DFT results

Formula; Space group; System; Method; Remark; Result
low quartz (silicon(IV) oxide); -; Pb_Si center, net spin 1 μB at charge -1 and 0 μB at charge -2; DFT (r2SCAN); such values missed their lab check; "relaxation energy (charge -1, from the geometry of charge -2) 1.75 eV; relaxation energy (charge -2, from the geometry of charge -1) 1.60 eV"
Hf0.5Zr0.5O2 (polar orthorhombic, No. 29) doped with La and Ta on 6.25% and 6.25% of the cation sites respectively; -; stress-free, one quasi-random Hf14Zr14La2Ta2O64 cell; r²SCAN+rVV10; not checked against measurements; "lattice constant a 5.272 Å; lattice constant b 5.079 Å; lattice constant c 5.097 Å"
fluorine–osmium neutral-atom pair in isolation; -; lowest electronic state found, relative to the separate atoms; scalar-relativistic LDA; not checked against measurements; "interaction energy (0.5 Å apart) 996.1 eV; interaction energy (0.6 Å apart) 535.8 eV; interaction energy (0.7 Å apart) 293.9 eV"
a free-standing (111) film of 5 cation layers cut from polar orthorhombic (Pca21) HfO2; -; polar axis c, with 1 × (O replaced by 2 Cl) on each face per 45 Å² cell; r²SCAN+rVV10; not checked against measurements; "effective coordination number in cation layer 1 (counted from the polarization's positive face) 5.8; effective coordination number in cation layer 2 (counted from the polarization's positive face) 6.4; effective coordination number in cation layer 3 (counted from the polarization's positive face) 6.5; effective coordination number in cation layer 4 (counted from the polarization's positive face) 6.4; effective coordination number in cation layer 5 (counted from the polarization's positive face) 5.7"
amorphous multicomponent oxide with In, Ga and Zn cations in a mole ratio of 1:1:2; -; "O atom (bonded to 1 In, 1 Ga and 1 Zn; 3.05 Å from the defect) at interstitial H (charge -1; as a hydroxyl; nearest metals In at 2.5 Å, In at 2.6 Å, Zn at 2.6 Å, Zn at 2.8 Å and In at 2.9 Å)"; DFT (r2SCAN); "such values missed their lab check; a learned potential made the glass; metals trap two of the electrons, and in HSE06 such forms are almost never as stable as charge +1"; "quadrupole coupling C_Q of ¹⁷O 4.23 MHz; field-gradient asymmetry η 0.52"
gas-phase dissociative electron attachment e⁻ + ZnCl(acac) → ZnCl + acac⁻; -; acac: acetylacetonato; ωB97M-V//ωB97X-D3(BJ); not checked against measurements; thermochemical threshold energy at 0 K 1.42 eV
HfO2:Ca (Pca2₁, 3.12% cation-site substitution, 1.56% of O sites vacant for charge balance); -; (001) film at 0% biaxial strain, one quasi-random Hf31CaO63 cell; r²SCAN+rVV10; -; "volume per cation site 33.28 Å³; mean polar displacement of the anions from their fluorite sites 0.277 Å; mean in-plane stress (positive if tensile) 0.0 GPa"
rhombohedral YOF; R-3m; N on F's site; DFT (r2SCAN); the spin is unsure; "local moment on the N atom (charge +3, in its PAW sphere) 0.45 μB; local moment on the N atom (charge +2, in its PAW sphere) 0.90 μB; local moment on the N atom (charge +1, in its PAW sphere) 0.50 μB; local moment on the N atom (charge -1, in its PAW sphere) 0.54 μB"
reaction Sc(acac)3* → Sc(acac)2* + acac* on Al/Sc-terminated Al3Sc(111); -; acac: acetylacetonate; harmonic transition-state theory on r²SCAN+rVV10//rev-vdW-DF2; "the same calculation in rev-vdW-DF2 missed its lab check on barriers; DFT didn't follow the whole path"; "log10 of the forward rate constant in s⁻¹ (200 °C) 5.3; log10 of the forward rate constant in s⁻¹ (300 °C) 6.7; log10 of the forward rate constant in s⁻¹ (400 °C) 7.6; log10 of the backward rate constant in s⁻¹ (300 °C, per site at unit coverages) 7.2; log10 of the reaction probability per collision from the gas (300 °C) 0.0"
outward diffusion of N at the ferromagnetic Co(0001) surface; -; 2.1 N atoms/nm², from its most stable site up to 2.15 Å deep to that on the surface; BEEF-vdW on rescaled rev-vdW-DF2 geometries; -; overall barrier (without zero-point energy) 0.41 eV
TiN (100), bare; -; "reaction C5H13O2Si* + H2 → C5H14O2Si + H* at a full inhibitor layer of trimethoxy(propyl)silane (bound by Si(nPr)(OMe)3 → SiC5H13O2* + CH3O*; 1.7 per nm²), 1.78 nm² cell"; rev-vdW-DF2//r²SCAN+rVV10; r2SCAN+rVV10 missed its lab check on layers' densities and losses; reaction energy (from the separated reactants to the separated products) 1.95 eV
Mo (110), bare; -; "reaction Ru(tmm)(CO)3 → C7H5O3Ru* + H* (by C-H scission; Ru(tmm)(CO)3 = tricarbonyl(trimethylenemethane)ruthenium) at a full inhibitor layer of acetic acid (bound by AcOH → C2H3O* + O* + ½ H2; 3.9 per nm²), less one molecule per cell,, 1.54 nm² cell, gas at 10 Pa"; transition-state theory on rev-vdW-DF2//r²SCAN+rVV10; "not checked against measurements; with estimated vibrations"; "Arrhenius activation energy of the reaction from the adsorbed state (250 °C) 1.00 eV; log10 of the rate constant of the reaction from the adsorbed state in s⁻¹ (250 °C) 3.5; log10 of the reaction probability per collision (250 °C) -10.4"
antipolar Pbca phase of HfO2 with Sr substituted on 3.12% of the cation sites and 1.56% of the O sites vacant for charge compensation; -; stress-free, one quasi-random Hf31SrO63 cell; DFT (r2SCAN); not checked against measurements; energy relative to the polar Pca21 phase -16.7 meV per formula unit
oxidative addition Mo(CO)5(g) + Si2H6(g) → Mo(SiH3)2(CO)5(g); -; -; PW6B95-D3(BJ)//ωB97X-D3(BJ) (ωB97X-V for some structures); the same calculation in ωB97M-V missed its lab check on activation energies; activation enthalpy at 298 K (from separated reactants, singlet path) -21.2 kJ/mol
Re at the coincidence interface of Mo(110) with Ta-terminated WC-type TaN(0001); -; one solute atom per 1.05 nm², matched at 15:14 surface cells, rotated by 0.4°, TaN strained by 1.4% and -0.7%; RPBE; "not checked against measurements; an idealized interface, with no sites tried inside the TaN"; segregation energy from a substitutional site in bulk Mo (negative if bound) (most stable site) -0.26 eV
Hf-substituted perovskite SrTiO3 (1 Hf on Ti sites per 4 formula units); -; (110) film at 0% biaxial strain, space group P1, pseudocubic axes a ≤ b; DFT-PBEsol; "the same calculation in r2SCAN+rVV10 missed its lab check; for one orientation of the dopants; the cell is polar, so this may be a frozen ferroelectric's response; r2SCAN+rVV10 missed a lab check of how strain shifts anatase's soft mode; omits the quantum motion that keeps real SrTiO3 non-polar"; "soft-mode frequency along a 90 cm-1; soft-mode frequency along b 32 cm-1; soft-mode frequency along c 221 cm-1; soft-mode share of the ionic permittivity along a 0.12; soft-mode share of the ionic permittivity along b 0.16; soft-mode share of the ionic permittivity along c 0.38"
slab model of the orthorhombic Pca21 Hf0.5Zr0.5O2 (011) surface (free-standing, 8 cation layers); -; polar axis c, Hf and Zr in alternate planes, at +1.5% biaxial strain, with 1 × (OH⁻ added on the positive face and H⁺ added on the negative face) per 39 Å² cell; r²SCAN+rVV10; "not checked against measurements; sensitive to the arrangement of H"; vacuum level at the polarization's positive face minus that at its negative face 1.45 eV
gold dialuminide (AuAl2); #225; Au_i center; r²SCAN + dilute-defect thermodynamics; not checked against measurements; effective formation energy at low temperature (stoichiometric crystal) 1.49 eV
dimerized Si(100) (2×1) fully covered by NH2/H pairs, one per dimer, with the NH2 groups in line along one side of the row; -; "Cl atom (bonded to Si; accepting an H bond from N) of intact adsorbed SiHCl3, coverage 0.85 per nm²"; r²SCAN on r²SCAN+rVV10 geometries; -; "Bader charge of Cl (ground state) -0.76 e; Bader charge of Cl (with the core hole, counting its charge) 0.01 e; adsorbate's gain of Bader electrons with the core hole (which overstates the charge transfer) 0.13"
Sr2Pd3P3; Immm; r2SCAN structure, axes a < b < c; DFT-PBEsol; -; "product ρλ of resistivity and mean free path (constant mean free path, along a) 20.7 ×10⁻¹⁶ Ω m²; product ρλ of resistivity and mean free path (constant mean free path, along b) 22.5 ×10⁻¹⁶ Ω m²; product ρλ of resistivity and mean free path (constant mean free path, along c) 56.4 ×10⁻¹⁶ Ω m²; product ρλ of resistivity and mean free path (constant mean free path, from the conductivity's mean over directions) 27.2 ×10⁻¹⁶ Ω m²"
amorphous phase of InGaZnO4 (270 K/ps quench); -; "O atom (bonded to 1 Ga and 3 Zn; 3.88 Å from the defect) at an O vacancy holding one H (charge +1; as H on metal; the missing O was bonded to 1 In, 1 Ga and 2 Zn; nearest metals Ga at 1.9 Å, Zn at 2.0 Å, In at 2.1 Å, Zn at 2.6 Å and Ga at 3.5 Å)"; LAK on r²SCAN geometries; "such values missed their lab check; a learned potential made the glass; the sign means little, as η is near 1"; quadrupole coupling C_Q of ¹⁷O 2.68 MHz
w-Al0.67Sc0.33N(0001) capacitor (V(001) electrodes, shorted, V = 0); -; 8 cation planes thick, ordered alloy with zigzag chains of the rarer cation, bcc V strained to fit the film, single domain; PBEsol on r²SCAN+rVV10 geometries; "not checked against measurements; the electrode is strained by up to 5.4%; an interface reacted; a band edge is near the Fermi level in r2SCAN+rVV10, so carriers may spill into the film"; out-of-plane electric field in the film (negative if it opposes the polarization) -4.2 MV/cm
TaNF2_ad + H_ad → TaNF_ad + HF_ad on TaN(10-11) (ε phase, N-terminated); -; -; harmonic transition-state theory on RPBE//rev-vdW-DF2; "the saddle is only one stage's, and another may be higher; freeing the products takes more than this barrier; DFT didn't follow the whole path; a reactant or product has no intact minimum"; "log10 of the forward rate constant in s⁻¹ (200 °C, per site at unit coverages) -15.5; log10 of the forward rate constant in s⁻¹ (300 °C, per site at unit coverages) -10.2; log10 of the forward rate constant in s⁻¹ (400 °C, per site at unit coverages) -6.5"
m-zirconium oxide; -; S_O center, charge +2, on the O site with 3 Zr at 2.05 to 2.16 Å, atom: S with 1 O at 1.70 Å and 4 Zr at 2.52 to 3.33 Å, part of the defect; PBEsol ΔSCF on r²SCAN geometries; such values missed their lab check, which had only other elements; core-level S 2p binding-energy shift (relative to S on O's site at charge 0) 2.87 eV